First-principles data

olivine-type NaHoGeO4 was studied in Boltzmann equation in r2SCAN, where its ratio of coherence conductivity κc to total lattice thermal conductivity κL at 300 K (BTE with the r2SCAN functional) equals 6 %, its average κL at 300 K (BTE, r2SCAN) equals 4.61 W/m·K, its κL,max/κL,min (r2SCAN, 300 K) equals 1.6, its lattice thermal conductivity along the least conductive direction at 300 K (r2SCAN) equals 3.68 W/m·K and its mean phonon Γ/ω (r2SCAN, 300 K) equals 2.1 %.

Ga2O3 [Pbcn] was studied in Boltzmann equation in r2SCAN, where its ratio of coherence conductivity κc to total lattice thermal conductivity κL at 300 K (BTE with the r2SCAN functional) equals 7 %, its directionally averaged lattice contribution to the thermal conductivity at 300 K (DFT, r2SCAN) equals 9.49 W/m·K, its ratio of κL in the most conductive direction to that in the least conductive at 300 K (Boltzmann transport, r²SCAN) equals 1.13, its 300 K lattice thermal conductivity (LTC) in the lowest-κ direction from r2SCAN Boltzmann transport calculations equals 8.94 W/m·K and its average phonon linewidth-to-frequency ratio at 300 K from the Boltzmann transport equation with r2SCAN equals 2.1 %. Measurements on Ga2O3 (β, C2/m) find a thermal conductivity of 0.2 W/(cm K), or 20 W/(m K).